At the PBEsol with a finer k-mesh on r2SCAN+rVV10 geometries level, a slab of Pca2_1 HfO₂(001) in contact on both sides with the Si face of short-circuited MoSi₂(001) electrodes (8 cation planes thick, tetragonal MoSi2 strained to fit the film, abrupt single-domain model, polarization counted from cubic fluorite) (remark: the same calculation in HSE06 missed its lab check) shows an electron injection barrier at the electrode from which the polarization points away of 1.65 eV, an n-type Schottky barrier with polarisation pointing towards the interface of 2.28 eV, a φBp at the interface where P points from the electrode into the film of 2.80 eV and a depth of the valence-band maximum below the electrode Fermi level (P toward the interface) of 2.17 eV.